Calculated properties

A two-dimensional structure of WMoS3Se was studied in BLYP (remark: doubtful), where its CBM depth below vacuum equals 4.0 eV.
Within GGA-PBEsol, the (110) surface of CaHe2ZrF6 (Fm-3m) (9.0 Å film) is found to have a CBM depth below vacuum of 3.4 eV.
Within LDA, Zn3SSeTe(100) (Imm2, #44) (6.1-Å-thick slab) is found to have a CBM depth below vacuum of 4.1 eV.
Within HSE, Ga2PAs(010) (P21/m, #11) (13.7-Å-thick slab) is found to have a CBM depth below vacuum of 4.1 eV.
Within r²SCAN, the (010) surface of Sr2CdSb2 (Cmc21) (8.8 Å film) is found to have a CBM depth below vacuum of 2.2 eV.
Within GGA-PBEsol, a (010) film of TlF (about 9 Å thick, with Cs for the outermost Tl) is found to have a CBM depth below vacuum of 0.9 eV.
Within GGA-PBEsol, the (010) surface of Al2PN (Cm) (15.6 Å film) is found to have a CBM depth below vacuum of 3.3 eV.
Within LDA, the (010) surface of MgPb3S3Se (Cm) (6.1 Å film) is found to have a CBM depth below vacuum of 4.3 eV.
Within HSE, the (100) facet of rubidium silver mercury telluride (RbAgHgTe2) (C2/m, #12) (6.9-Å-thick slab) is found to have a CBM depth below vacuum of 2.9 eV.
SrSbS2I(010) (P21/m, #11) (10.5-Å-thick slab) was studied in GGA-PBEsol, where its CBM depth below vacuum equals 3.5 eV.
Within LDA, Ga4N2PAs(010) (Cm, #8) (5.3-Å-thick slab) is found to have a CBM depth below vacuum of 4.7 eV.
The (11-20) surface of Ga3AlPAs3 (P3m1) (7.9 Å film) was studied in AM05, where its CBM depth below vacuum equals 3.6 eV.
GaAl4PAs4(100) (Imm2, #44) (4.0-Å-thick slab) was studied in r²SCAN, where its CBM depth below vacuum equals 3.6 eV.
Within mBEEF, the (11-20) facet of mercury zinc sulfide (HgZnS2) (R3m, #160) (7.9-Å-thick slab) is found to have a CBM depth below vacuum of 4.5 eV.
Within HISS, the (100) surface of SmSF (P4/nmm) (3.9 Å film) (remark: doubtful) is found to have a CBM depth below vacuum of 4.1 eV.
Within rVV10, a two-dimensional structure of Sb2SeTe2 is found to have a CBM depth below vacuum of 4.7 eV.
Within r2SCAN+rVV10, the (100) surface of SrZnOTe (Cmc21) (8.5 Å film) is found to have a CBM depth below vacuum of 2.5 eV.
Within GGA-PBEsol, KMgSbCl6(11-20) (P312, #149) (10.0-Å-thick slab) is found to have a CBM depth below vacuum of 3.8 eV.
Y2OS2(001) (P21/c, #14) (13.4-Å-thick slab) was studied in HSE03, where its CBM depth below vacuum equals 3.2 eV.
The (010) surface of AgIn2Te3I (Cm) (11.1 Å film) was studied in r²SCAN, where its CBM depth below vacuum equals 4.1 eV.
Within rVV10, the (100) surface of Mg5Se4Te (I-4m2) (6.4 Å film) is found to have a CBM depth below vacuum of 3.6 eV.
Within LDA, a Se-on-I substitution in a sheet of SrHI (on 1 of 8 sublattice sites) (remark: doubtful) is found to have a CBM depth below vacuum of 5.9 eV.
Within GGA-PBEsol, a Te-on-Br substitution in a sheet of Sr2SeBr2 (on 1 of 14 sublattice sites) is found to have a CBM depth below vacuum of 5.9 eV.
Within HSE06+D3, a two-dimensional structure of Mo2Se3Te (C2/m, #12) (2L) is found to have a CBM depth below vacuum of 3.5 eV.